Calculated properties

1. In1 Na26 Nb7 O32 in P1, #1, element: Na: r2SCAN E_bind (least tightly bound Na atom) 1.28 eV, extraction voltage of the most weakly bound Na atom 1.28 V, effective volume of the most weakly bound Na atom 12.3 Å³, change in total magnetic moment of the cell on removing one Na atom 1 Bohr magnetons, initial Na extraction voltage 1.28 V
2. Na2Zn2TeO6 in C2221, element: Na: r2SCAN E_bind (least tightly bound Na atom) 4.36 eV, extraction voltage of the most weakly bound Na atom 4.36 V, effective volume of the most weakly bound Na atom -2.5 Å³, change in total magnetic moment of the cell on removing one Na atom 1 Bohr magnetons, initial Na extraction voltage 4.36 V